Simulation summary

| Formula | Symmetry | Functional | D share of the valence-band top by PBEsol+U+V [%] | Mean U by linear response [eV] | Mean V to the ligands by linear response [eV] |
|---|---|---|---|---|---|
| Ba2CoF6 | I4/mmm | PBEsol+U+V | 46 | 7.09 | 1.32 |
| alpha-iron(II) sulphate | - | PBEsol+U+V | 5 | 7.83 | 1.14 |
| FeS2O7 | C2 | PBEsol+U+V | 8 | 8.23 | 1.40 |
| FeCO3 (iron(II) carbonate) | C2/c, monoclinic | PBEsol+U+V | 17 | 7.46 | 0.94 |
| FeB2O4 | I-4, tetragonal | PBEsol+U+V | 33 | 6.70 | 0.72 |
| FeHfF6 | Immm | PBEsol+U+V | 84 | 7.39 | 1.41 |
| FeAlF5 | Immm, orthorhombic | PBEsol+U+V | 91 | 6.98 | 1.22 |
| KFeF3 | Cmmm | PBEsol+U+V | 82 | 6.84 | 1.36 |